1. Zr2NbIr (space group P4/mmm): r2SCAN EFG tensor eigenvalue V_zz for Ir 27.5 ×10²¹ V/m², EFG asymmetry parameter η at the Ir site 0.00, magnitude of the Ir quadrupole coupling constant 543 MHz, highest NQR transition frequency for Ir 271 MHz
2. NbPd2Au (space group Pmmn): r2SCAN EFG tensor eigenvalue V_zz for Au 12.6 ×10²¹ V/m², EFG asymmetry parameter η at the Au site 0.61, magnitude of the Au quadrupole coupling constant 167 MHz, highest NQR transition frequency for Au 88.7 MHz
3. MgAu2In (space group P2/m): r2SCAN EFG tensor eigenvalue V_zz for Au -8.55 ×10²¹ V/m², EFG asymmetry parameter η at the Au site 0.02
4. ordered Mg0.5Hg0.5Br2 (space group R-3m): r²SCAN+rVV10 EFG tensor eigenvalue V_zz for Hg -1.77 ×10²¹ V/m², EFG asymmetry parameter η at the Hg site 0.00
5. Ni3AuN (space group Cmmm): r2SCAN EFG tensor eigenvalue V_zz for Au 0.84 ×10²¹ V/m², EFG asymmetry parameter η at the Au site 0.22, magnitude of the Au quadrupole coupling constant 11.1 MHz, highest NQR transition frequency for Au 5.59 MHz
6. YAuSb (space group P63/mmc): r2SCAN EFG tensor eigenvalue V_zz for Au -7.25 ×10²¹ V/m², EFG asymmetry parameter η at the Au site 0.00, magnitude of the Au quadrupole coupling constant 95.9 MHz, highest NQR transition frequency for Au 47.9 MHz
7. ordered Hg0.5Cd0.5Se (space group Pmn2_1): r²SCAN+rVV10 EFG tensor eigenvalue V_zz for Hg 0.82 ×10²¹ V/m², EFG asymmetry parameter η at the Hg site 0.64, magnitude of the Hg quadrupole coupling constant 7.70 MHz, highest NQR transition frequency for Hg 4.10 MHz
8. IrN2 (space group P21/c): r2SCAN EFG tensor eigenvalue V_zz for Ir -27.8 ×10²¹ V/m², EFG asymmetry parameter η at the Ir site 0.66, magnitude of the Ir quadrupole coupling constant 548 MHz, highest NQR transition frequency for Ir 293 MHz
9. Rb3AuGe4 (space group Pmmn): r2SCAN EFG tensor eigenvalue V_zz for Au -46.6 ×10²¹ V/m², EFG asymmetry parameter η at the Au site 0.11, magnitude of the Au quadrupole coupling constant 616 MHz, highest NQR transition frequency for Au 309 MHz
10. Sr2PtAu3Ga4 (space group P-4m2): r2SCAN EFG tensor eigenvalue V_zz for Pt 10.7 ×10²¹ V/m², EFG asymmetry parameter η at the Pt site 0.00
11. La6AuTe5 (space group C2/m): r²SCAN+rVV10 EFG tensor eigenvalue V_zz for Au -7.86 ×10²¹ V/m², EFG asymmetry parameter η at the Au site 0.07, magnitude of the Au quadrupole coupling constant 104 MHz, highest NQR transition frequency for Au 52.0 MHz
12. Y5IrTe4 (space group I4/mmm): r²SCAN+rVV10 EFG tensor eigenvalue V_zz for Ir 65.5 ×10²¹ V/m², EFG asymmetry parameter η at the Ir site 0.00, magnitude of the Ir quadrupole coupling constant 1292 MHz, highest NQR transition frequency for Ir 646 MHz
13. Fe2IrPt (space group P4/mmm): r2SCAN EFG tensor eigenvalue V_zz for Fe 0.03 ×10²¹ V/m², EFG tensor eigenvalue V_zz for Ir 5.88 ×10²¹ V/m², EFG asymmetry parameter η at the Ir site 0.00, magnitude of the Ir quadrupole coupling constant 116 MHz, highest NQR transition frequency for Ir 58.0 MHz, EFG tensor eigenvalue V_zz for Pt 7.29 ×10²¹ V/m²
14. ZrPd3Au3 (space group P6_3/m): r2SCAN EFG tensor eigenvalue V_zz for Au -9.16 ×10²¹ V/m², EFG asymmetry parameter η at the Au site 0.40, magnitude of the Au quadrupole coupling constant 121 MHz, highest NQR transition frequency for Au 62.1 MHz
15. ScAu2 (space group I4/mmm): r2SCAN EFG tensor eigenvalue V_zz for Au -16.4 ×10²¹ V/m², EFG asymmetry parameter η at the Au site 0.00
16. Th2Au (space group I4/mcm): r2SCAN EFG tensor eigenvalue V_zz for Au 6.17 ×10²¹ V/m², EFG asymmetry parameter η at the Au site 0.00
17. ZrPtZn3 (space group P2_1/m): r2SCAN EFG tensor eigenvalue V_zz for Pt -5.10 ×10²¹ V/m², EFG asymmetry parameter η at the Pt site 0.68
18. Sr2Au2Zn (space group Immm): r2SCAN EFG tensor eigenvalue V_zz for Au 22.4 ×10²¹ V/m², EFG asymmetry parameter η at the Au site 0.01
19. HgFePuO6 (space group P-31c): r²SCAN+U EFG tensor eigenvalue V_zz for Hg -1.65 ×10²¹ V/m², EFG asymmetry parameter η at the Hg site 0.00, magnitude of the Hg quadrupole coupling constant 15.4 MHz, highest NQR transition frequency for Hg 7.70 MHz
20. Nb2Ni2Ir (space group P4/mbm): r2SCAN EFG tensor eigenvalue V_zz for Ir 22.6 ×10²¹ V/m², EFG asymmetry parameter η at the Ir site 0.00, magnitude of the Ir quadrupole coupling constant 446 MHz, highest NQR transition frequency for Ir 223 MHz
21. KPt4Ge4 (space group I422): r2SCAN EFG tensor eigenvalue V_zz for Pt 26.7 ×10²¹ V/m², EFG asymmetry parameter η at the Pt site 0.22
22. Y3Ag2Au (space group P-3m1): r2SCAN EFG tensor eigenvalue V_zz for Au 2.34 ×10²¹ V/m², EFG asymmetry parameter η at the Au site 0.00, magnitude of the Au quadrupole coupling constant 31.0 MHz, highest NQR transition frequency for Au 15.5 MHz
23. CaPtCuGa2 (space group P4/nmm): r2SCAN EFG tensor eigenvalue V_zz for Pt -4.09 ×10²¹ V/m², EFG asymmetry parameter η at the Pt site 0.00
24. La3AuGeS7 (space group P6_3): r2SCAN EFG tensor eigenvalue V_zz for Au 36.4 ×10²¹ V/m², EFG asymmetry parameter η at the Au site 0.00